DFT results

Compound	Space group	System	Theory	Remark	ΔHf [eV per atom]
CuNi2Ru3	C2	-	PET-OMat-S (machine-learned potential)	-	0.17
ordered Mo0.5W0.5Pt2	Pmmn	-	GGA-PBEsol	-	-0.39
Ag2Br6Ir	R-3	-	r2SCAN+D3(BJ)-ATM	doubtful: it includes the strain energy of another functional's geometry	-0.57
Ge4Y5	C2/m	-	r2SCAN meta-GGA	-	-0.91
CoMn2Zn	F-43m	-	MACE-MPA-0 (machine-learned potential)	-	0.03
AgBaF6	C2/m	-	GGA-PBEsol	-	-2.05
BiInSb2Se6	Cm	two-dimensional (2D) nanosheet, layer count 1	r2SCAN+D4	-	-0.36
Al3Ga5N7P	P3m1	-	SOGGA11	-	-0.55
TaMnNi6	P4/mmm	-	MACE-MPA-0 (machine-learned potential)	-	-0.26
Hf2MoSi4Ti3	Pm	-	r2SCAN meta-GGA	-	-0.77
Mn2Ni4Zn3	C2/m	-	GGA-PBEsol	-	-0.14
O2S3Sb2Sr2	C2/m	-	SOGGA11	doubtful: it includes the strain energy of another functional's geometry	-1.22
Ag2MnCr2S6	C2/m	-	PET-OMat-S (machine-learned potential)	-	-0.52
Co2Ga3Sn	Fmm2	-	BEEF-vdW	-	-0.14
AgPdSc2	P4/mmm	-	r2SCAN+D3(BJ)-ATM	-	-0.60
ordered Mg0.4Cd0.4Zn0.2Te	I-4m2	-	GGA-PBEsol	-	-0.55